Task: estimate the ωB97M-V/SMD//B3LYP-D4 with no outer waters result for the [Ta(C$_{2}$H$_{4}$O$_{2}$)(OH)$_{3}$(H$_{2}$O)] species in an aqueous medium (distorted octahedral, singlet, ligand bound by 2 alcohol O; ligand, in any protonation state: ethylene glycol).
Answer: lowest Wiberg bond order from Ta to the ligand's alcohol O 0.75, highest Wiberg bond order from Ta to the ligand's alcohol O 0.81, lowest Wiberg index between tantalum and a hydroxo ligand 0.84, largest Ta–O(hydroxo) Wiberg bond index 0.91 and Ta–OH₂ bond order (Wiberg) 0.26